First-principles data

GdRh2In in P4/mmm by DFT-r2SCAN → principal EFG component Vzz at the In site 4.21 ×10²¹ V/m², EFG asymmetry parameter η at the In site 0.00, In quadrupolar coupling constant CQ (absolute value) 78.5 MHz, position of the highest-frequency peak in the indium NQR spectrum 13.1 MHz
AgHg6F12 in R-3 by DFT-r2SCAN → product of resistivity and electron mean free path along the least favourable axis 60.0 ×10⁻¹⁶ Ω m²